Formula, Case, Method, Remark, Vertical level above valence band of β-Ga2O3 (charge 0 to +1) [eV], Franck-Condon relaxation energy in charge state +1 after the vertical transition from 0 [eV], Mass-weighted displacement ΔQ between charge states +1 and 0 [amu^½ Å]
interstitial H near the interface of amorphous SiO2 on β-Ga2O3(-201), "5.2 Å into the β-Ga2O3 from interface 1, bonded to 1 O at charge +1, bonded to 1 Ga at charge -1", HSE, "one site in one model; one charge is only metastable; the H stays a proton, with its electrons on the stack's own atoms; its depth differs with its charge; this method missed its lab check; includes rebonding", 3.10, 1.86, 7.3